{"formula": "PdPt₄Zn₅", "sg": "P4/mmm", "xc": "r²SCAN", "colour CIELAB (L*)": 80, "colour CIELAB (a*)": 0.00, "colour CIELAB (b*)": 5, "colour CIELAB (C*)": 5}
{"formula": "Na₉Sn₄", "sg": "P6₃/mmc", "xc": "r²SCAN", "resistivity times mean free path along worst axis [×10⁻¹⁶ Ω m²]": 117}